{"compound": "reaction HfF4⁺(g) → HfF3⁺(g) + F(g)", "method": "ωB97M-V//ωB97X-D3(BJ)", "remark": "not checked against measurements", "dissociation energy at 0 K [eV]": 0.90}
{"compound": "WClBr3⁻ + Br dissociation channel of isolated WClBr4⁻", "method": "ωB97M-V//ωB97X-D3(BJ)", "remark": "not checked against measurements; far from the other functionals", "dissociation energy at 0 K [eV]": 3.12}
{"compound": "gas-phase dissociation YH2(NH2)⁺ (rearranged) → YH2⁺ + NH2", "method": "ωB97M-V//ωB97X-D3(BJ)", "remark": "not checked against measurements", "dissociation energy at 0 K [eV]": 3.62}
{"compound": "gas-phase dissociation V(O)Me3⁻ → V(O)Me2 + CH3⁻", "method": "ωB97M-V//ωB97X-D3(BJ)", "remark": "not checked against measurements", "dissociation energy at 0 K [eV]": 3.92}